Simulation summary

1. quartz-type germanium oxide, Hf(Ge)-Hf(Ge), charge +1, spin 1/2, about C1 symmetry, nucleus: Ge with 4 O at 1.72 to 1.75 Å, 3.68 Å from the atom with the most spin: HSE06 (remark: a lower, rearranged state exists; the sign means little, as η is near 1) quadrupole coupling eQVzz/h of ⁷³Ge 17.9 MHz, field-gradient asymmetry η 0.93